* cubic Ba2ZrPbO6 (Fm-3m): TM (remark: doubtful: the cell and its end members may not have kept one structure) BaZrO3–BaPbO3 mixing energy (Pm-3m endmembers as reference) -16.01 meV per atom